Simulation summary

HgZn3STe3 [Amm2], (010) surface, 17.0 Å film by Stillinger-Weber (force field) => surface energy σ 0.6 J m⁻²
YLaSbO<sub>2</sub> (100) [I4mm, No. 107], 7.8 Å thin film by DFT (PBEsol) => surface energy σ 0.9 J m⁻²